Computed values

We ran r²SCAN+rVV10//rev-vdW-DF2 on Ru(CH2CHCH2)2(cod) adsorbed on Ru(0001) (cod: 1,5-cyclooctadiene) (remark: the same calculation in rev-vdW-DF2 missed its lab check on binding energies) and found that its harmonic Gibbs free energy of adsorption at 10 Pa and 200 °C is -0.62 eV, its harmonic Gibbs free energy of adsorption at 10 Pa and 300 °C is -0.35 eV and its harmonic Gibbs free energy of adsorption at 10 Pa and 400 °C is -0.08 eV. We ran r²SCAN+rVV10//rev-vdW-DF2 on SiH3OC(CH3)(CHC(CH3)(O)) adsorbed on Co/Si-terminated CoSi(100) (remark: the same calculation in rev-vdW-DF2 missed its lab check on binding energies; a lower, chelated state may have been missed; the slab's lower magnetic state isn't used) and found that its harmonic Gibbs free energy of adsorption at 10 Pa and 200 °C is -1.77 eV, its harmonic Gibbs free energy of adsorption at 10 Pa and 300 °C is -1.45 eV and its harmonic Gibbs free energy of adsorption at 10 Pa and 400 °C is -1.13 eV. When CH3Cl on the Si-terminated C49-TiSi2(021) surface (a < c < b) is calculated with optB88-vdW//rev-vdW-DF2 (remark: the same calculation in rev-vdW-DF2 missed its lab check on binding energies), the harmonic Gibbs free energy of adsorption at 10 Pa and 200 °C is 0.67 eV, the harmonic Gibbs free energy of adsorption at 10 Pa and 300 °C is 0.86 eV and the harmonic Gibbs free energy of adsorption at 10 Pa and 400 °C is 1.05 eV. When CH3NC(CH3)NCH2 adsorbed on the Ni (111) facet is calculated with optB88-vdW//rev-vdW-DF2 (remark: the same calculation in rev-vdW-DF2 missed its lab check on binding energies), the harmonic Gibbs free energy of adsorption at 10 Pa and 200 °C is -1.14 eV, the harmonic Gibbs free energy of adsorption at 10 Pa and 300 °C is -0.84 eV and the harmonic Gibbs free energy of adsorption at 10 Pa and 400 °C is -0.55 eV. When HI adsorbed on Mo/N-terminated β-Mo2N(001) is calculated with rev-vdW-DF2 (remark: this method missed its lab check on binding energies), the harmonic Gibbs free energy of adsorption at 10 Pa and 200 °C is 0.23 eV, the harmonic Gibbs free energy of adsorption at 10 Pa and 300 °C is 0.45 eV and the harmonic Gibbs free energy of adsorption at 10 Pa and 400 °C is 0.66 eV. We ran r²SCAN+rVV10//rev-vdW-DF2 on Ti(N(CH3)2)2Cl2 adsorbed on Al-terminated γ-TiAl(110) (remark: the same calculation in rev-vdW-DF2 missed its lab check on binding energies; the slab's lower magnetic state isn't used) and found that its harmonic Gibbs free energy of adsorption at 10 Pa and 200 °C is -0.72 eV, its harmonic Gibbs free energy of adsorption at 10 Pa and 300 °C is -0.36 eV and its harmonic Gibbs free energy of adsorption at 10 Pa and 400 °C is -0.01 eV. We ran r²SCAN+rVV10//rev-vdW-DF2 on EtCpH adsorbed on Al-terminated RuAl(100) (EtCpH: 1-ethylcyclopentadiene) (remark: the same calculation in rev-vdW-DF2 missed its lab check on binding energies) and found that its harmonic Gibbs free energy of adsorption at 10 Pa and 200 °C is 0.03 eV, its harmonic Gibbs free energy of adsorption at 10 Pa and 300 °C is 0.32 eV and its harmonic Gibbs free energy of adsorption at 10 Pa and 400 °C is 0.62 eV. When MoH2Cp2 adsorbed on Mo(111) is calculated with optB88-vdW//rev-vdW-DF2 (remark: the same calculation in rev-vdW-DF2 missed its lab check on binding energies; some starts fell apart, so it may be short-lived), the harmonic Gibbs free energy of adsorption at 10 Pa and 200 °C is -2.29 eV, the harmonic Gibbs free energy of adsorption at 10 Pa and 300 °C is -2.00 eV and the harmonic Gibbs free energy of adsorption at 10 Pa and 400 °C is -1.72 eV. We ran rev-vdW-DF2 on CH3CH2CH3 adsorbed on Si-terminated tetragonal MoSi2(112) (remark: this method missed its lab check on binding energies) and found that its harmonic Gibbs free energy of adsorption at 10 Pa and 200 °C is 0.75 eV, its harmonic Gibbs free energy of adsorption at 10 Pa and 300 °C is 0.96 eV and its harmonic Gibbs free energy of adsorption at 10 Pa and 400 °C is 1.17 eV. We ran rev-vdW-DF2 on Al(CH3)Cl2 adsorbed on the Rh (111) facet (remark: this method missed its lab check on binding energies) and found that its harmonic Gibbs free energy of adsorption at 10 Pa and 200 °C is -0.75 eV, its harmonic Gibbs free energy of adsorption at 10 Pa and 300 °C is -0.49 eV and its harmonic Gibbs free energy of adsorption at 10 Pa and 400 °C is -0.24 eV. When CH3C(CH2)CH3 adsorbed on the W (110) facet is calculated with r²SCAN+rVV10//rev-vdW-DF2 (remark: the same calculation in rev-vdW-DF2 missed its lab check on binding energies), the harmonic Gibbs free energy of adsorption at 10 Pa and 200 °C is -0.75 eV, the harmonic Gibbs free energy of adsorption at 10 Pa and 300 °C is -0.47 eV and the harmonic Gibbs free energy of adsorption at 10 Pa and 400 °C is -0.19 eV. When CH3 adsorbed on Al/Sc-terminated Al3Sc(111) is calculated with rev-vdW-DF2 (remark: this method missed its lab check on binding energies), the harmonic Gibbs free energy of adsorption at 10 Pa and 200 °C is -0.94 eV, the harmonic Gibbs free energy of adsorption at 10 Pa and 300 °C is -0.70 eV and the harmonic Gibbs free energy of adsorption at 10 Pa and 400 °C is -0.46 eV. We ran optB88-vdW//rev-vdW-DF2 on H2O/CoSi2(110) with mixed Co/Si termination (remark: the same calculation in rev-vdW-DF2 missed its lab check on binding energies) and found that its harmonic Gibbs free energy of adsorption at 10 Pa and 200 °C is 0.52 eV, its harmonic Gibbs free energy of adsorption at 10 Pa and 300 °C is 0.73 eV and its harmonic Gibbs free energy of adsorption at 10 Pa and 400 °C is 0.93 eV. When O2 on Ni-terminated δ-Ni2Si(100), indexed with b < a < c is calculated with rev-vdW-DF2 (remark: this method missed its lab check on binding energies; some starts fell apart, so it may be short-lived), the harmonic Gibbs free energy of adsorption at 10 Pa and 200 °C is -0.61 eV, the harmonic Gibbs free energy of adsorption at 10 Pa and 300 °C is -0.37 eV and the harmonic Gibbs free energy of adsorption at 10 Pa and 400 °C is -0.13 eV. We ran rev-vdW-DF2 on Si(CH3)3(OC(CF3)(CHC(CF3)(O))) adsorbed on the Cu(111) surface (remark: this method missed its lab check on binding energies) and found that its harmonic Gibbs free energy of adsorption at 10 Pa and 200 °C is 0.72 eV, its harmonic Gibbs free energy of adsorption at 10 Pa and 300 °C is 1.04 eV and its harmonic Gibbs free energy of adsorption at 10 Pa and 400 °C is 1.36 eV. When Al(CH3CH(CH2)CH3)2(CH3) adsorbed on Al-terminated Al3Ti(110) is calculated with r²SCAN+rVV10//rev-vdW-DF2 (remark: the same calculation in rev-vdW-DF2 missed its lab check on binding energies; some starts fell apart, so it may be short-lived), the harmonic Gibbs free energy of adsorption at 10 Pa and 200 °C is 0.41 eV, the harmonic Gibbs free energy of adsorption at 10 Pa and 300 °C is 0.72 eV and the harmonic Gibbs free energy of adsorption at 10 Pa and 400 °C is 1.02 eV. We ran rev-vdW-DF2 on C2H2 adsorbed on the Ir (111) facet (remark: this method missed its lab check on binding energies) and found that its harmonic Gibbs free energy of adsorption at 10 Pa and 200 °C is -1.78 eV, its harmonic Gibbs free energy of adsorption at 10 Pa and 300 °C is -1.51 eV and its harmonic Gibbs free energy of adsorption at 10 Pa and 400 °C is -1.26 eV. When SiF3CH3 adsorbed on Si-terminated PtSi(011) (axes b < a < c) is calculated with r²SCAN+rVV10//rev-vdW-DF2 (remark: the same calculation in rev-vdW-DF2 missed its lab check on binding energies), the harmonic Gibbs free energy of adsorption at 10 Pa and 200 °C is 0.79 eV, the harmonic Gibbs free energy of adsorption at 10 Pa and 300 °C is 1.01 eV and the harmonic Gibbs free energy of adsorption at 10 Pa and 400 °C is 1.23 eV. When SiFI3(ads) on Si-terminated WSi2(112), tetragonal phase is calculated with r²SCAN+rVV10//rev-vdW-DF2 (remark: the same calculation in rev-vdW-DF2 missed its lab check on binding energies), the harmonic Gibbs free energy of adsorption at 10 Pa and 200 °C is 0.58 eV, the harmonic Gibbs free energy of adsorption at 10 Pa and 300 °C is 0.84 eV and the harmonic Gibbs free energy of adsorption at 10 Pa and 400 °C is 1.11 eV. When SiHF3 on the silicon-terminated IrSi(011) surface, Miller index referred to axes b < a < c is calculated with r²SCAN+rVV10//rev-vdW-DF2 (remark: the same calculation in rev-vdW-DF2 missed its lab check on binding energies), the harmonic Gibbs free energy of adsorption at 10 Pa and 200 °C is 0.77 eV, the harmonic Gibbs free energy of adsorption at 10 Pa and 300 °C is 0.98 eV and the harmonic Gibbs free energy of adsorption at 10 Pa and 400 °C is 1.19 eV. We ran r²SCAN+rVV10//rev-vdW-DF2 on CO adsorbed on Al-terminated Al3Ta(110) (remark: the same calculation in rev-vdW-DF2 missed its lab check on binding energies) and found that its harmonic Gibbs free energy of adsorption at 10 Pa and 200 °C is 0.22 eV, its harmonic Gibbs free energy of adsorption at 10 Pa and 300 °C is 0.45 eV and its harmonic Gibbs free energy of adsorption at 10 Pa and 400 °C is 0.68 eV. When SiCl2 adsorbed on the Si-terminated NbSi2(10-12) surface is calculated with optB88-vdW//rev-vdW-DF2 (remark: the same calculation in rev-vdW-DF2 missed its lab check on binding energies), the harmonic Gibbs free energy of adsorption at 10 Pa and 200 °C is -0.74 eV, the harmonic Gibbs free energy of adsorption at 10 Pa and 300 °C is -0.49 eV and the harmonic Gibbs free energy of adsorption at 10 Pa and 400 °C is -0.24 eV. When O2/HfN(100) with mixed Hf/N termination is calculated with r²SCAN+rVV10//rev-vdW-DF2 (remark: the same calculation in rev-vdW-DF2 missed its lab check on binding energies; the program warned about an electronic state), the harmonic Gibbs free energy of adsorption at 10 Pa and 200 °C is -3.25 eV, the harmonic Gibbs free energy of adsorption at 10 Pa and 300 °C is -3.00 eV and the harmonic Gibbs free energy of adsorption at 10 Pa and 400 °C is -2.75 eV. When CH4 adsorbed on Al/Ni-terminated NiAl(110) is calculated with r²SCAN+rVV10//rev-vdW-DF2 (remark: the same calculation in rev-vdW-DF2 missed its lab check on binding energies), the harmonic Gibbs free energy of adsorption at 10 Pa and 200 °C is 0.69 eV, the harmonic Gibbs free energy of adsorption at 10 Pa and 300 °C is 0.84 eV and the harmonic Gibbs free energy of adsorption at 10 Pa and 400 °C is 0.99 eV. When SiCl3OC(CH3)(CHC(CH3)(O)) adsorbed on Ni/Si-terminated NiSi(111) is calculated with r²SCAN+rVV10//rev-vdW-DF2 (remark: the same calculation in rev-vdW-DF2 missed its lab check on binding energies; a lower, chelated state may have been missed), the harmonic Gibbs free energy of adsorption at 10 Pa and 200 °C is -0.84 eV, the harmonic Gibbs free energy of adsorption at 10 Pa and 300 °C is -0.53 eV and the harmonic Gibbs free energy of adsorption at 10 Pa and 400 °C is -0.22 eV. When SiO adsorbed on Al/Co-terminated CoAl(110) is calculated with optB88-vdW//rev-vdW-DF2 (remark: the same calculation in rev-vdW-DF2 missed its lab check on binding energies), the harmonic Gibbs free energy of adsorption at 10 Pa and 200 °C is -1.48 eV, the harmonic Gibbs free energy of adsorption at 10 Pa and 300 °C is -1.23 eV and the harmonic Gibbs free energy of adsorption at 10 Pa and 400 °C is -0.99 eV. When CoI2 adsorbed on the Co (0001) facet is calculated with rev-vdW-DF2 (remark: this method missed its lab check on binding energies), the harmonic Gibbs free energy of adsorption at 10 Pa and 200 °C is -2.88 eV, the harmonic Gibbs free energy of adsorption at 10 Pa and 300 °C is -2.61 eV and the harmonic Gibbs free energy of adsorption at 10 Pa and 400 °C is -2.34 eV. We ran optB88-vdW//rev-vdW-DF2 on H2O adsorbed on the Si-terminated TaSi2(10-12) surface (remark: the same calculation in rev-vdW-DF2 missed its lab check on binding energies) and found that its harmonic Gibbs free energy of adsorption at 10 Pa and 200 °C is 0.65 eV, its harmonic Gibbs free energy of adsorption at 10 Pa and 300 °C is 0.86 eV and its harmonic Gibbs free energy of adsorption at 10 Pa and 400 °C is 1.07 eV. We ran r²SCAN+rVV10//rev-vdW-DF2 on AlH(CH3)F/IrAl(110) with mixed Al/Ir termination (remark: the same calculation in rev-vdW-DF2 missed its lab check on binding energies; a bond is so stretched that an adsorbate may be little more than its pieces) and found that its harmonic Gibbs free energy of adsorption at 10 Pa and 200 °C is -2.26 eV, its harmonic Gibbs free energy of adsorption at 10 Pa and 300 °C is -1.99 eV and its harmonic Gibbs free energy of adsorption at 10 Pa and 400 °C is -1.72 eV. We ran optB88-vdW//rev-vdW-DF2 on cyclo[CH2CH2CH2CH2CH2] adsorbed on N/Ti-terminated TiN(100) (remark: the same calculation in rev-vdW-DF2 missed its lab check on binding energies) and found that its harmonic Gibbs free energy of adsorption at 10 Pa and 200 °C is 0.58 eV, its harmonic Gibbs free energy of adsorption at 10 Pa and 300 °C is 0.81 eV and its harmonic Gibbs free energy of adsorption at 10 Pa and 400 °C is 1.04 eV. When H2O adsorbed on Si-terminated MnP-type RhSi(011) (axes b < a < c) is calculated with r²SCAN+rVV10//rev-vdW-DF2 (remark: the same calculation in rev-vdW-DF2 missed its lab check on binding energies), the harmonic Gibbs free energy of adsorption at 10 Pa and 200 °C is 0.34 eV, the harmonic Gibbs free energy of adsorption at 10 Pa and 300 °C is 0.56 eV and the harmonic Gibbs free energy of adsorption at 10 Pa and 400 °C is 0.77 eV. When HBr adsorbed on the Si-terminated TiSi(210) surface (b < c < a) is calculated with rev-vdW-DF2 (remark: this method missed its lab check on binding energies), the harmonic Gibbs free energy of adsorption at 10 Pa and 200 °C is 0.52 eV, the harmonic Gibbs free energy of adsorption at 10 Pa and 300 °C is 0.73 eV and the harmonic Gibbs free energy of adsorption at 10 Pa and 400 °C is 0.94 eV.